Relaxed structures from a DFT study of Mg on Si's site at the C core of the Frank partial of vacancy type in SiC (P63mc)

They can include metastable forms and reference structures, such as a clean host or a free molecule. Learned potentials proposed many of the starting structures, and made any amorphous part.

The defect in the dipole's cell (C360MgSi359), relaxed in r2SCAN:
720
Lattice="15.9459 -19.0004 0.0069 16.0182 19.0004 0.1043 0 0 12.3107" pbc="T T T"
C 15.933 -9.072 0.032
C 21.25 -8.996 0.05
Si 19.471 -8.433 0.048
Si 10.657 -5.535 0.03
C 14.192 -6.485 0.054
C 19.479 -6.546 0.072
Si 15.977 -5.922 0.071
Si 21.233 -5.865 0.074
C 16.026 -4.053 0.107
C 21.253 -4 0.094
C 10.693 -3.636 0.094
Si 17.792 -3.434 0.111
Si 12.589 -3.302 0.109
C 17.884 -1.563 0.15
C 8.999 2.931 0.072
Si 10.774 3.755 0.139
Si 21.253 3.988 0.146
Si 16.039 4.056 0.15
C 10.701 5.613 0.106
Si 7.118 5.752 0.057
C 21.279 5.849 0.106
C 16.016 5.931 0.12
Si 12.468 6.381 0.113
Si 17.774 6.569 0.113
C 7.126 7.657 0.059
C 12.471 8.258 0.092
C 17.769 8.461 0.089
Si 10.662 8.684 0.082
Si 15.993 9.078 0.089
C 12.884 -1.554 0.17
Si 16.14 -0.939 0.158
Si 21.362 -0.915 0.15
C 16.138 0.93 0.191
Si 9.374 1.147 0.18
Si 14.401 1.55 0.201
Si 19.544 1.549 0.221
C 14.302 3.414 0.158
C 19.498 3.42 0.155
Mg 10.932 -1.059 0.292
C 21.282 0.915 0.303
C 11.096 0.969 0.264
Si 6.339 0.225 1.229
C 25.26 0.461 1.344
C 7.939 -3.363 1.412
C 2.61 -2.909 1.447
Si 4.434 -2.327 1.425
C 4.486 -0.37 1.356
Si 0.784 0.322 1.426
C 16.782 -16.754 1.469
C 18.618 -14.203 1.518
C 13.234 -14.036 1.5
Si 15.031 -13.486 1.512
Si 20.406 -13.519 1.543
C 15.041 -11.568 1.543
C 9.731 -11.097 1.52
Si 13.285 -10.818 1.537
C 7.941 -8.389 1.503
Si 11.51 -8.139 1.54
C 6.141 -5.699 1.481
Si 7.945 -5.254 1.465
Si 24.23 -1.103 1.538
C 30.89 -0.307 1.537
Si 27.185 0.533 1.478
C 6.358 2.274 1.472
Si 2.663 2.876 1.468
C 20.401 -11.59 1.57
Si 18.606 -10.995 1.56
C 18.596 -9.096 1.58
C 13.263 -8.926 1.557
C 23.923 -8.747 1.597
Si 16.827 -8.454 1.578
Si 22.116 -8.305 1.594
C 16.842 -6.565 1.605
C 22.116 -6.438 1.609
C 11.513 -6.254 1.561
Si 18.607 -5.935 1.614
Si 13.338 -5.828 1.599
Si 23.863 -5.711 1.599
C 18.646 -4.063 1.643
C 23.844 -3.891 1.597
Si 20.396 -3.404 1.642
Si 25.497 -2.977 1.591
C 29.106 -2.934 1.565
C 27.367 2.522 1.562
Si 29.188 3.028 1.575
Si 8.043 3.304 1.607
Si 23.881 3.8 1.576
C 8.032 5.216 1.605
C 23.935 5.646 1.588
Si 25.756 6.005 1.602
Si 9.784 6.1 1.635
Si 20.417 6.504 1.643
C 9.797 7.983 1.621
Si 7.982 8.376 1.6
C 15.125 8.424 1.632
C 20.417 8.386 1.623
Si 23.994 8.722 1.609
Si 13.331 8.943 1.627
Si 18.654 9.071 1.625
C 13.318 10.842 1.606
C 18.635 10.968 1.606
Si 11.509 11.299 1.599
Si 22.191 11.399 1.604
Si 16.853 11.629 1.603
C 11.493 13.214 1.587
C 16.83 13.552 1.583
Si 13.212 14.087 1.579
Si 18.625 14.163 1.578
Si 14.965 16.754 1.554
C 13.396 -3.99 1.654
Si 15.18 -3.406 1.655
Si 9.742 -3.039 1.67
C 15.312 -1.547 1.72
C 20.497 -1.544 1.683
Si 13.574 -0.918 1.696
Si 18.738 -0.938 1.694
Si 16.966 1.56 1.729
C 11.695 3.337 1.711
C 16.902 3.439 1.693
C 22.097 3.359 1.689
Si 13.423 3.995 1.694
Si 18.646 4.053 1.689
C 13.379 5.847 1.658
C 18.644 5.93 1.657
Si 15.132 6.538 1.655
C 13.581 0.931 1.753
C 18.704 0.927 1.751
Si 11.839 1.51 1.773
Si 22.171 1.514 1.881
C 9.701 -1.247 2.094
C 8.651 -0.312 2.38
C 7.198 -0.63 2.668
Si 24.481 1.275 2.83
Si 7.119 -2.578 2.919
Si 3.554 0.299 2.924
C 14.041 -16.691 3.004
Si 15.872 -16.097 3.013
C 15.914 -14.173 3.046
Si 12.383 -13.295 3.044
Si 8.843 -7.854 3.044
C 8.824 -5.956 3.024
Si 5.288 -4.977 3.012
C 5.3 -3.044 2.978
C 1.711 -0.329 2.957
C 28.059 -0.269 3.039
C 3.587 2.232 2.998
Si 5.404 2.904 3.02
Si 17.712 -13.556 3.06
C 17.717 -11.638 3.091
C 12.384 -11.382 3.072
Si 15.942 -10.968 3.087
Si 21.264 -10.885 3.117
Si 10.638 -10.566 3.062
C 15.934 -9.073 3.11
C 21.251 -8.998 3.127
C 10.599 -8.674 3.074
Si 14.177 -8.364 3.104
Si 19.471 -8.434 3.126
Si 24.797 -8.04 3.137
C 14.194 -6.489 3.134
C 19.479 -6.547 3.15
C 24.798 -6.17 3.137
Si 15.98 -5.926 3.149
Si 10.657 -5.577 3.105
Si 26.518 -5.268 3.133
Si 22.991 -3.316 3.135
C 26.492 -3.339 3.126
Si 28.155 -2.334 3.099
C 23.159 -1.42 3.109
Si 29.957 0.356 3.073
C 24.702 3.093 3.094
Si 26.546 3.326 3.111
C 5.385 4.867 3.073
C 26.603 5.249 3.136
Si 7.12 5.747 3.132
Si 23.077 6.328 3.139
C 7.127 7.653 3.135
C 23.077 8.203 3.147
C 10.661 10.564 3.139
C 21.297 10.837 3.148
C 15.971 10.98 3.147
Si 14.171 11.552 3.141
Si 19.528 11.574 3.143
C 14.141 13.493 3.122
C 19.508 13.49 3.123
Si 15.92 14.185 3.119
C 15.894 16.115 3.097
Si 17.715 16.745 3.088
Si 21.234 -5.865 3.152
C 16.032 -4.058 3.186
C 21.253 -4 3.172
C 10.701 -3.714 3.168
Si 17.796 -3.436 3.19
Si 12.544 -3.333 3.181
C 17.89 -1.564 3.235
Si 16.152 -0.932 3.245
Si 21.363 -0.914 3.228
C 8.989 2.884 3.179
C 14.304 3.413 3.238
C 19.499 3.421 3.232
Si 10.75 3.763 3.222
Si 21.253 3.989 3.223
Si 16.041 4.057 3.228
C 10.69 5.615 3.188
C 21.279 5.849 3.184
C 16.015 5.931 3.198
Si 12.464 6.38 3.19
Si 17.774 6.569 3.192
C 12.469 8.257 3.17
C 17.769 8.461 3.169
Si 10.66 8.683 3.159
Si 21.32 8.949 3.158
Si 15.992 9.077 3.167
C 12.685 -1.505 3.252
C 16.136 0.934 3.272
Si 14.398 1.552 3.276
Si 19.546 1.55 3.299
Si 10.989 -0.851 3.358
C 11.034 0.931 3.352
C 21.282 0.915 3.381
Si 9.233 1.069 3.481
Si 6.303 0.214 4.317
C 4.47 -0.37 4.439
C 25.262 0.461 4.422
C 16.782 -16.754 4.546
Si 7.964 -5.235 4.546
C 7.988 -3.328 4.492
C 2.61 -2.909 4.527
Si 4.434 -2.326 4.505
Si 0.782 0.323 4.505
C 6.346 2.276 4.55
Si 2.662 2.877 4.545
C 18.618 -14.202 4.595
C 13.234 -14.036 4.578
Si 15.031 -13.487 4.59
Si 20.406 -13.519 4.619
C 15.041 -11.569 4.62
C 20.401 -11.59 4.647
C 9.732 -11.096 4.598
Si 18.606 -10.996 4.637
Si 13.285 -10.82 4.615
C 13.264 -8.929 4.635
C 7.942 -8.389 4.583
Si 11.513 -8.145 4.621
C 11.517 -6.264 4.644
C 6.156 -5.683 4.558
C 29.105 -2.933 4.644
Si 24.232 -1.104 4.615
C 30.889 -0.306 4.615
Si 27.186 0.533 4.555
C 27.367 2.522 4.639
Si 14.964 16.754 4.633
C 18.597 -9.097 4.658
C 23.923 -8.746 4.674
Si 16.828 -8.455 4.656
Si 22.116 -8.305 4.671
C 16.843 -6.567 4.684
C 22.116 -6.438 4.687
Si 18.608 -5.936 4.692
Si 13.337 -5.826 4.673
Si 23.863 -5.711 4.676
C 18.648 -4.064 4.722
C 13.393 -3.976 4.72
C 23.844 -3.891 4.674
Si 15.182 -3.415 4.728
Si 20.398 -3.404 4.72
Si 9.811 -3.008 4.702
Si 25.497 -2.977 4.668
Si 29.188 3.028 4.652
Si 8.035 3.314 4.699
Si 23.882 3.801 4.654
C 8.028 5.221 4.686
C 23.936 5.647 4.666
C 13.375 5.845 4.735
C 18.645 5.931 4.734
Si 25.756 6.005 4.679
Si 9.779 6.104 4.717
Si 15.13 6.537 4.732
Si 20.418 6.506 4.721
C 9.796 7.985 4.701
Si 7.981 8.377 4.676
C 15.124 8.423 4.71
C 20.417 8.387 4.701
Si 23.994 8.722 4.688
Si 13.33 8.943 4.705
Si 18.654 9.072 4.704
C 13.317 10.842 4.683
C 18.636 10.97 4.687
Si 11.509 11.299 4.676
Si 22.198 11.407 4.683
Si 16.853 11.63 4.682
C 11.493 13.214 4.665
C 16.831 13.552 4.662
Si 13.212 14.087 4.658
Si 18.626 14.164 4.657
C 15.28 -1.55 4.775
C 20.5 -1.544 4.763
Si 13.552 -0.913 4.795
Si 18.742 -0.937 4.774
C 13.568 0.93 4.824
C 18.705 0.928 4.829
Si 16.968 1.564 4.806
C 11.685 3.329 4.775
C 16.905 3.441 4.771
C 22.098 3.359 4.766
Si 13.42 3.994 4.767
Si 18.649 4.055 4.767
C 9.946 -1.176 4.941
Si 11.832 1.517 4.872
Si 22.174 1.514 4.957
C 8.774 -0.11 5.16
C 7.301 -0.572 5.674
Si 24.482 1.275 5.907
Si 7.172 -2.524 5.986
C 1.709 -0.327 6.036
Si 3.55 0.302 6.005
C 14.041 -16.691 6.082
Si 15.872 -16.097 6.091
C 15.914 -14.172 6.124
Si 17.712 -13.555 6.138
Si 12.383 -13.295 6.122
C 12.384 -11.382 6.15
Si 10.637 -10.566 6.141
Si 8.845 -7.85 6.122
C 8.829 -5.951 6.103
Si 5.306 -4.956 6.089
C 5.336 -3.009 6.051
C 28.059 -0.269 6.117
C 3.584 2.234 6.077
Si 5.4 2.908 6.1
C 17.716 -11.637 6.169
Si 15.941 -10.967 6.165
Si 21.262 -10.883 6.194
C 15.933 -9.073 6.187
C 21.25 -8.996 6.205
C 10.599 -8.675 6.153
Si 14.176 -8.362 6.181
Si 19.471 -8.434 6.203
Si 24.796 -8.039 6.215
C 14.192 -6.484 6.21
C 19.48 -6.547 6.227
C 24.797 -6.169 6.214
Si 15.98 -5.927 6.226
Si 21.234 -5.866 6.229
Si 10.658 -5.567 6.183
Si 26.518 -5.268 6.21
C 21.255 -4 6.249
C 10.704 -3.702 6.238
Si 22.992 -3.316 6.212
C 26.492 -3.339 6.205
Si 28.154 -2.333 6.177
C 23.163 -1.42 6.186
Si 29.957 0.357 6.151
C 24.702 3.093 6.171
Si 26.546 3.327 6.189
C 5.383 4.87 6.151
C 26.603 5.249 6.214
Si 7.115 5.753 6.211
Si 23.077 6.329 6.217
C 7.125 7.658 6.212
C 23.077 8.203 6.225
C 12.468 8.257 6.248
C 17.768 8.462 6.246
Si 10.66 8.685 6.237
Si 21.321 8.953 6.235
Si 15.992 9.077 6.245
C 10.661 10.565 6.217
C 21.3 10.843 6.224
C 15.971 10.981 6.224
Si 14.171 11.552 6.218
Si 19.534 11.581 6.22
C 14.142 13.494 6.2
C 19.521 13.503 6.199
Si 15.921 14.186 6.196
C 15.894 16.116 6.175
Si 17.715 16.747 6.166
C 16.029 -4.057 6.262
Si 17.794 -3.437 6.266
Si 12.547 -3.33 6.265
C 17.877 -1.563 6.304
C 12.698 -1.504 6.344
Si 16.135 -0.934 6.315
Si 21.368 -0.914 6.305
C 16.132 0.932 6.343
C 8.992 2.872 6.26
C 14.302 3.413 6.31
C 19.501 3.422 6.309
Si 10.744 3.756 6.301
Si 21.255 3.989 6.301
Si 16.041 4.058 6.304
C 10.691 5.611 6.264
C 21.28 5.85 6.261
C 16.014 5.931 6.275
Si 12.463 6.379 6.269
Si 17.774 6.57 6.269
Si 10.997 -0.856 6.421
C 11.051 0.934 6.445
Si 14.397 1.552 6.354
Si 19.549 1.552 6.375
C 21.286 0.916 6.458
Si 9.235 1.04 6.554
Si 6.344 0.238 7.387
C 4.488 -0.359 7.507
C 25.261 0.461 7.5
C 16.781 -16.753 7.625
C 6.16 -5.676 7.636
Si 7.967 -5.226 7.625
C 7.994 -3.316 7.571
C 2.62 -2.903 7.601
Si 4.448 -2.311 7.579
Si 0.782 0.323 7.583
Si 27.186 0.533 7.633
C 6.351 2.289 7.629
Si 2.662 2.878 7.624
C 18.617 -14.201 7.673
C 13.234 -14.036 7.656
Si 15.031 -13.486 7.668
Si 20.404 -13.517 7.698
C 15.041 -11.568 7.698
C 20.4 -11.588 7.725
C 9.732 -11.096 7.676
Si 18.606 -10.995 7.715
Si 13.285 -10.819 7.693
C 18.596 -9.096 7.736
C 13.263 -8.928 7.712
Si 16.827 -8.455 7.733
C 7.942 -8.388 7.66
Si 22.116 -8.304 7.749
Si 11.512 -8.141 7.699
C 11.514 -6.259 7.722
Si 25.497 -2.977 7.747
C 29.105 -2.933 7.721
Si 24.232 -1.103 7.694
C 30.889 -0.306 7.694
C 27.367 2.522 7.717
Si 29.188 3.028 7.73
Si 23.881 3.801 7.732
C 23.936 5.647 7.744
C 11.493 13.214 7.743
C 16.835 13.555 7.738
Si 13.212 14.088 7.735
Si 18.631 14.17 7.733
Si 14.965 16.754 7.71
C 23.922 -8.745 7.752
C 16.843 -6.567 7.76
C 22.116 -6.437 7.765
Si 18.608 -5.936 7.769
Si 13.336 -5.825 7.753
Si 23.863 -5.711 7.754
C 18.648 -4.064 7.797
C 13.391 -3.975 7.801
C 23.844 -3.891 7.752
Si 15.181 -3.414 7.809
Si 20.398 -3.404 7.796
Si 9.813 -2.998 7.778
C 20.501 -1.544 7.834
Si 18.744 -0.937 7.843
Si 8.038 3.326 7.767
C 11.691 3.333 7.849
C 16.905 3.441 7.844
C 22.098 3.359 7.845
Si 13.424 3.996 7.845
Si 18.649 4.055 7.843
C 8.027 5.229 7.761
C 13.377 5.847 7.812
C 18.646 5.931 7.811
Si 25.756 6.006 7.758
Si 9.78 6.106 7.794
Si 15.131 6.539 7.81
Si 20.418 6.506 7.798
C 9.796 7.987 7.778
Si 7.981 8.379 7.753
C 15.124 8.424 7.787
C 20.417 8.388 7.777
Si 23.994 8.723 7.766
Si 13.33 8.944 7.783
Si 18.655 9.075 7.78
C 13.317 10.843 7.761
C 18.638 10.974 7.762
Si 11.509 11.3 7.754
Si 22.199 11.412 7.76
Si 16.855 11.632 7.758
C 15.282 -1.55 7.853
Si 13.553 -0.912 7.888
C 13.581 0.932 7.905
C 18.708 0.929 7.901
Si 16.971 1.565 7.879
C 9.946 -1.161 7.967
Si 11.849 1.521 7.955
Si 22.173 1.514 8.037
C 8.77 -0.069 8.215
C 7.289 -0.561 8.765
Si 24.481 1.276 8.985
C 5.335 -3.007 9.127
Si 7.171 -2.521 9.067
C 1.715 -0.326 9.112
Si 3.561 0.305 9.079
C 14.041 -16.691 9.16
Si 15.872 -16.097 9.169
C 15.914 -14.172 9.202
Si 17.712 -13.555 9.216
Si 12.383 -13.294 9.2
C 17.717 -11.637 9.247
C 12.384 -11.381 9.227
Si 15.941 -10.967 9.243
Si 10.638 -10.565 9.219
C 10.599 -8.672 9.232
Si 8.844 -7.849 9.199
C 8.825 -5.951 9.181
Si 5.305 -4.955 9.168
C 28.059 -0.269 9.195
Si 29.957 0.357 9.229
C 3.587 2.236 9.154
Si 5.403 2.911 9.177
C 24.702 3.094 9.249
C 5.384 4.873 9.229
Si 17.719 16.748 9.241
Si 21.262 -10.881 9.272
C 15.934 -9.073 9.265
C 21.249 -8.995 9.283
Si 14.176 -8.363 9.258
Si 19.47 -8.433 9.281
Si 24.797 -8.039 9.293
C 14.194 -6.488 9.285
C 19.479 -6.546 9.305
C 24.797 -6.169 9.292
Si 15.98 -5.926 9.303
Si 21.233 -5.865 9.307
Si 10.653 -5.561 9.262
Si 26.518 -5.268 9.288
C 16.032 -4.059 9.337
C 21.253 -3.999 9.327
C 10.693 -3.694 9.318
Si 17.796 -3.436 9.341
Si 12.541 -3.324 9.35
Si 22.991 -3.316 9.29
C 26.492 -3.339 9.283
Si 28.154 -2.333 9.255
C 23.16 -1.42 9.264
C 9.002 2.904 9.326
Si 26.546 3.327 9.267
C 26.603 5.249 9.291
C 10.695 5.618 9.34
Si 7.114 5.76 9.285
C 21.28 5.85 9.338
Si 23.077 6.329 9.295
Si 12.466 6.382 9.347
Si 17.775 6.57 9.346
C 7.124 7.662 9.289
C 23.077 8.203 9.303
C 12.47 8.259 9.326
C 17.769 8.462 9.322
Si 10.661 8.685 9.315
Si 21.32 8.951 9.311
Si 15.993 9.078 9.322
C 10.662 10.565 9.295
C 21.299 10.841 9.299
C 15.972 10.982 9.301
Si 14.172 11.553 9.296
Si 19.534 11.582 9.297
C 14.143 13.494 9.277
C 19.52 13.503 9.276
Si 15.922 14.187 9.273
C 15.897 16.117 9.251
C 17.895 -1.564 9.373
C 12.683 -1.499 9.428
Si 16.158 -0.932 9.383
Si 21.363 -0.914 9.382
C 16.146 0.934 9.414
Si 14.412 1.554 9.431
C 14.309 3.416 9.384
C 19.498 3.421 9.387
Si 10.759 3.766 9.378
Si 21.253 3.989 9.379
Si 16.044 4.058 9.38
C 16.017 5.932 9.352
Si 10.968 -0.849 9.495
C 11.065 0.939 9.522
C 21.282 0.915 9.536
Si 19.545 1.55 9.453
Si 9.263 1.087 9.588
Si 6.354 0.228 10.463
C 4.49 -0.36 10.585
C 25.26 0.461 10.577
C 16.783 -16.754 10.702
C 13.234 -14.036 10.733
Si 15.031 -13.486 10.746
C 7.942 -8.387 10.738
C 6.146 -5.693 10.714
Si 7.951 -5.246 10.704
C 7.953 -3.359 10.653
C 2.617 -2.905 10.678
Si 4.444 -2.314 10.655
Si 0.785 0.323 10.66
Si 27.185 0.533 10.711
C 6.356 2.29 10.705
Si 2.664 2.877 10.702
C 18.618 -14.202 10.751
Si 20.406 -13.518 10.776
C 15.041 -11.568 10.776
C 20.401 -11.589 10.803
C 9.731 -11.097 10.753
Si 18.606 -10.995 10.793
Si 13.285 -10.817 10.771
C 18.596 -9.096 10.814
C 13.262 -8.924 10.79
C 23.923 -8.746 10.83
Si 16.827 -8.454 10.811
Si 22.116 -8.304 10.827
Si 11.51 -8.136 10.779
C 16.841 -6.565 10.839
C 22.116 -6.437 10.843
C 11.511 -6.249 10.802
Si 18.607 -5.934 10.847
Si 13.338 -5.826 10.826
Si 23.863 -5.711 10.832
C 23.843 -3.891 10.83
Si 9.759 -2.996 10.839
Si 25.496 -2.977 10.824
C 29.106 -2.933 10.798
Si 24.23 -1.103 10.771
C 30.89 -0.306 10.771
C 27.367 2.522 10.795
Si 29.187 3.028 10.808
Si 8.033 3.343 10.83
Si 23.881 3.8 10.809
C 8.026 5.24 10.834
C 23.935 5.647 10.821
Si 25.756 6.005 10.835
Si 7.982 8.378 10.833
Si 23.994 8.723 10.844
C 13.318 10.843 10.838
C 18.637 10.972 10.838
Si 11.509 11.299 10.832
Si 22.193 11.403 10.838
Si 16.854 11.631 10.836
C 11.493 13.214 10.82
C 16.834 13.554 10.815
Si 13.213 14.088 10.812
Si 18.629 14.168 10.81
Si 14.966 16.754 10.787
C 18.646 -4.063 10.876
C 13.396 -3.989 10.866
Si 15.182 -3.405 10.88
Si 20.396 -3.404 10.875
C 15.32 -1.547 10.902
C 20.498 -1.544 10.915
C 9.737 -1.177 10.871
Si 18.738 -0.938 10.924
C 11.704 3.328 10.917
C 16.903 3.439 10.925
C 22.097 3.359 10.922
Si 13.427 3.995 10.919
Si 18.647 4.054 10.922
C 13.381 5.848 10.889
C 18.645 5.93 10.889
Si 9.784 6.106 10.872
Si 15.133 6.539 10.887
Si 20.417 6.505 10.875
C 9.797 7.987 10.856
C 15.126 8.425 10.865
C 20.417 8.386 10.854
Si 13.332 8.944 10.86
Si 18.655 9.073 10.857
Si 13.583 -0.919 10.966
C 13.608 0.931 10.97
C 18.705 0.927 10.982
Si 11.875 1.5 11.042
Si 16.967 1.561 10.961
Si 22.171 1.514 11.114
C 8.727 -0.173 11.348
C 7.26 -0.594 11.865
Si 7.142 -2.552 12.143
Si 24.48 1.275 12.063
C 14.041 -16.691 12.237
Si 15.872 -16.097 12.246
Si 5.294 -4.968 12.245
C 5.315 -3.022 12.208
C 1.715 -0.328 12.19
Si 3.562 0.301 12.155
C 3.589 2.233 12.232
C 15.914 -14.172 12.279
Si 17.712 -13.555 12.294
Si 12.383 -13.295 12.277
C 17.716 -11.637 12.325
C 12.384 -11.381 12.305
Si 15.941 -10.967 12.32
Si 10.638 -10.566 12.295
C 10.599 -8.676 12.308
Si 14.176 -8.361 12.336
Si 8.848 -7.85 12.277
C 8.831 -5.95 12.258
Si 28.155 -2.333 12.332
C 23.159 -1.42 12.342
C 28.059 -0.269 12.272
Si 29.958 0.356 12.306
Si 5.407 2.907 12.254
C 24.701 3.093 12.327
Si 26.545 3.327 12.344
C 5.386 4.869 12.308
C 15.895 16.116 12.329
Si 17.717 16.746 12.319
Si 21.263 -10.883 12.351
Si 24.797 -8.04 12.371
C 24.798 -6.17 12.37
Si 26.518 -5.268 12.366
Si 22.991 -3.316 12.368
C 26.492 -3.339 12.36
C 26.603 5.249 12.369
Si 23.076 6.328 12.372
C 23.077 8.202 12.38
Si 21.319 8.948 12.389
C 10.662 10.565 12.373
C 21.296 10.835 12.378
C 15.971 10.981 12.378
Si 14.172 11.552 12.373
Si 19.53 11.577 12.375
C 14.142 13.494 12.354
C 19.512 13.497 12.355
Si 15.921 14.186 12.35
